Co3Ni3In2 intermetallic (space group R3m) was studied in BEEF-vdW, where its computed electronic band gap equals 0.00 eV. Ga2Si2S7 (space group C2/m) was studied in SevenNet-0 (machine-learned potential) (remark: without LO-TO splitting), where its highest Γ-point phonon frequency equals 513 cm^-1. Within vdW-DF-cx, NiAs-type CrTe is found to have a formation energy per atom of 0.08 eV per atom. BaAg2ZnPb intermetallic (space group Imm2) was studied in HISS, where its mean atomic volume equals 26.2 Å^3/atom. COTe (space group R3m) was studied in DSH, where its computed minimum direct band gap equals 5.768 eV. Zr3In2Ga intermetallic (space group P4/mmm) was studied in optB86b-vdW, where its mean density of states in a window of roughly ±0.2 eV centred on E_F equals 0.722 states/eV per atom. Ti2AlC MAX phase (space group P63/mmc) (+2% uniaxial strain along [0001], other dimensions held) was studied in WC, where its mean density of states in a window of roughly ±0.2 eV centred on E_F equals 0.360 states/eV per atom. Au2Ge (gold germanide) (space group Fm-3m) was studied in DFT-r2SCAN, where its mean density of states in a window of roughly ±0.2 eV centred on E_F equals 0.373 states/eV per atom, its average electron speed at the Fermi level equals 10.93 10⁵ m/s, its Voigt–Reuss–Hill shear modulus equals 12.42 GPa, its Young's modulus (Voigt–Reuss–Hill average) equals 35.86 GPa, its c11 equals 118.9 GPa and its c12 equals 99.56 GPa. Hf3WCo2Ge3 (hafnium tungsten cobalt germanide) (space group Amm2) was studied in HSE12s+SOC, where its mean atomic volume equals 16.2 Å^3/atom. Within LMBJ, CsAuF6 (cesium gold fluoride) (space group R-3) (remark: doubtful) is found to have an average electron effective mass of 8.06 m₀. Within DFT-r2SCAN, Mn2PdAl3 intermetallic (space group P4/mmm) (ferromagnetic) is found to have a net magnetization of 0.80 μB/atom. Within DD-RSH-CAM, As2S2Se (space group R3m) (+0.5% biaxial strain in the (0001) plane) is found to have a computed minimum direct band gap of 1.069 eV. AlB2 (aluminum boride) (space group P6/mmm) (+3% uniaxial deformation along [11-20]) was studied in SevenNet-0 (machine-learned potential), where its E_strained − E_unstrained equals 7.454 meV atom⁻¹ and its axial stress under uniaxial loading (tensile positive) equals 9.482 GPa. Within PBEsol+DMFT, Mn6ZnGe (manganese zinc germanide) (space group P-6m2) is found to have a computed electronic band gap of 0.00 eV. Ba4Sn intermetallic (space group I4/m) was studied in DFT-HSE06, where its formation energy per atom equals -0.33 eV per atom. Within DFT-r2SCAN, Ca4PtAg intermetallic (space group C2/c) is found to have a minimum first-shell coordination distance d_min of Pt of 2.947 angstrom and a longest Pt bond length in the first coordination shell of 3.352 angstrom.